Within r2SCAN meta-GGA, tetragonal Hf$_{5}$ZrFe$_{4}$ in No. 123 is found to have an ω$_{p}$ of 3.39 eV, a √⟨v_F²⟩ of 3.34 ×10⁵ m/s, a λ × ρ$_{0}$ of 15.4 ×10⁻¹⁶ Ω m², a plasma frequency along the direction where it is lowest of 1.26 eV, an ω$_{p}$,max of 4.05 eV and a resistivity scaling figure of merit ρλ for the best axis of 10.8 ×10⁻¹⁶ Ω m². Within r2SCAN meta-GGA, tetragonal LaMnCoC$_{2}$ in No. 119 is found to have an ω$_{p}$ of 2.28 eV, a √⟨v_F²⟩ of 2.71 ×10⁵ m/s, a λ × ρ$_{0}$ of 29.1 ×10⁻¹⁶ Ω m², a plasma frequency along the direction where it is lowest of 1.50 eV, an ω$_{p}$,max of 2.58 eV and a resistivity scaling figure of merit ρλ for the best axis of 24.7 ×10⁻¹⁶ Ω m². Within r2SCAN meta-GGA, tetragonal Nb$_{2}$Cr in No. 139 is found to have an ω$_{p}$ of 6.40 eV, a √⟨v_F²⟩ of 5.16 ×10⁵ m/s, a λ × ρ$_{0}$ of 6.70 ×10⁻¹⁶ Ω m², a plasma frequency along the direction where it is lowest of 5.14 eV, an ω$_{p}$,max of 6.94 eV and a resistivity scaling figure of merit ρλ for the best axis of 5.65 ×10⁻¹⁶ Ω m². trigonal HfNb$_{3}$Sn$_{2}$C$_{2}$ in No. 156 was studied in r2SCAN meta-GGA, where its ω$_{p}$ equals 4.83 eV, its √⟨v_F²⟩ equals 5.23 ×10⁵ m/s, its λ × ρ$_{0}$ equals 13.2 ×10⁻¹⁶ Ω m², its plasma frequency along the direction where it is lowest equals 2.80 eV, its ω$_{p}$,max equals 5.57 eV and its resistivity scaling figure of merit ρλ for the best axis equals 10.3 ×10⁻¹⁶ Ω m². perovskite-type YRh$_{3}$B in No. 221 was studied in r2SCAN meta-GGA, where its ω$_{p}$ equals 3.54 eV, its √⟨v_F²⟩ equals 3.42 ×10⁵ m/s, its λ × ρ$_{0}$ equals 15.3 ×10⁻¹⁶ Ω m² and its spin polarisation of the current equals -30 %. Within r2SCAN meta-GGA, orthorhombic CuAgIn in No. 46 is found to have an ω$_{p}$ of 6.06 eV, a √⟨v_F²⟩ of 11.3 ×10⁵ m/s, a λ × ρ$_{0}$ of 15.8 ×10⁻¹⁶ Ω m², a plasma frequency along the direction where it is lowest of 4.90 eV, an ω$_{p}$,max of 7.15 eV and a resistivity scaling figure of merit ρλ for the best axis of 11.7 ×10⁻¹⁶ Ω m². trigonal AgMnTeO$_{6}$ in No. 163 was studied in r2SCAN meta-GGA, where its ω$_{p}$ equals 1.79 eV, its √⟨v_F²⟩ equals 2.18 ×10⁵ m/s, its λ × ρ$_{0}$ equals 36.5 ×10⁻¹⁶ Ω m², its plasma frequency along the direction where it is lowest equals 1.44 eV, its ω$_{p}$,max equals 2.34 eV and its resistivity scaling figure of merit ρλ for the best axis equals 22.2 ×10⁻¹⁶ Ω m². Within r2SCAN meta-GGA, tetragonal Ta$_{5}$VW$_{4}$ in No. 123 is found to have an ω$_{p}$ of 5.08 eV, a √⟨v_F²⟩ of 4.37 ×10⁵ m/s, a λ × ρ$_{0}$ of 9.26 ×10⁻¹⁶ Ω m², a plasma frequency along the direction where it is lowest of 3.79 eV, an ω$_{p}$,max of 5.62 eV and a resistivity scaling figure of merit ρλ for the best axis of 7.50 ×10⁻¹⁶ Ω m². hexagonal Sr$_{4}$Pt$_{9}$Al$_{13}$ in No. 187 was studied in r2SCAN meta-GGA, where its ω$_{p}$ equals 3.77 eV, its √⟨v_F²⟩ equals 5.10 ×10⁵ m/s, its λ × ρ$_{0}$ equals 19.0 ×10⁻¹⁶ Ω m², its plasma frequency along the direction where it is lowest equals 2.25 eV, its ω$_{p}$,max equals 5.69 eV and its resistivity scaling figure of merit ρλ for the best axis equals 8.73 ×10⁻¹⁶ Ω m². Within r2SCAN meta-GGA, orthorhombic Co$_{4}$RhIr in No. 71 is found to have an ω$_{p}$ of 5.10 eV, a √⟨v_F²⟩ of 4.89 ×10⁵ m/s, a λ × ρ$_{0}$ of 10.2 ×10⁻¹⁶ Ω m², a plasma frequency along the direction where it is lowest of 4.55 eV, an ω$_{p}$,max of 5.93 eV and a resistivity scaling figure of merit ρλ for the best axis of 8.34 ×10⁻¹⁶ Ω m². monoclinic Sc$_{5}$Ge$_{4}$ in No. 12 was studied in r2SCAN meta-GGA, where its ω$_{p}$ equals 2.00 eV, its √⟨v_F²⟩ equals 2.82 ×10⁵ m/s, its λ × ρ$_{0}$ equals 37.3 ×10⁻¹⁶ Ω m², its plasma frequency along the direction where it is lowest equals 1.62 eV, its ω$_{p}$,max equals 2.58 eV and its resistivity scaling figure of merit ρλ for the best axis equals 22.7 ×10⁻¹⁶ Ω m². tetragonal NiRhSn in No. 129 was studied in r2SCAN meta-GGA, where its ω$_{p}$ equals 4.37 eV, its √⟨v_F²⟩ equals 3.93 ×10⁵ m/s, its λ × ρ$_{0}$ equals 11.0 ×10⁻¹⁶ Ω m², its plasma frequency along the direction where it is lowest equals 4.25 eV, its ω$_{p}$,max equals 4.61 eV and its resistivity scaling figure of merit ρλ for the best axis equals 8.88 ×10⁻¹⁶ Ω m².